Simulation summary

An O atom (bonded to 3 In and 1 Zn; 3.28 Å from the defect) at interstitial H (charge +1; as a hydroxyl; nearest metals In at 2.5 Å, In at 2.6 Å, In at 2.7 Å, Zn at 2.9 Å and Ga at 3.2 Å) in amorphous InGaZnO4 of low density (4.75 g/cm³) was studied in r2SCAN (remark: such values missed their lab check; a learned potential made the glass), where its oxygen-17 quadrupolar coupling C_Q equals 3.17 MHz and its ηQ equals 0.36.